Calculated properties

PBE run on Si2CGe [Cm], Bi substituting for Ge (site 3 of 4), 1 in 8 finished: ΔE_sub = 1.89 eV